First-principles data

Co in place of one Ru atom in the top plane of the Ru(0001) surface by rev-vdW-DF2 -> height of Co above the clean surface's top atoms -0.06 Å, displacement of Co from the lattice site 0.06 Å, distance from Co to the nearest Ru 2.53 Å, Bader charge of Co 0.09 e, change in the slab's magnetic moment 1.6 μB, largest displacement of a host atom 0.02 Å
stepped Ir(211) with one Ir atom at a depth of 4.6 Å replaced by Co by rev-vdW-DF2 -> height of Co above the clean surface's top atoms -4.60 Å, displacement of Co from the lattice site 0.01 Å, distance from Co to the nearest Ir 2.68 Å, Bader charge of Co 0.39 e, change in the slab's magnetic moment 1.2 μB, largest displacement of a host atom 0.05 Å
one Co atom filling a monovacancy 2.4 Å beneath the Al(111) surface by rev-vdW-DF2 (remark: a lower magnetic state may have been missed) -> height of Co above the clean surface's top atoms -2.54 Å, displacement of Co from the lattice site 0.15 Å, distance from Co to the nearest Al 2.63 Å, Bader charge of Co -1.12 e, largest displacement of a host atom 0.14 Å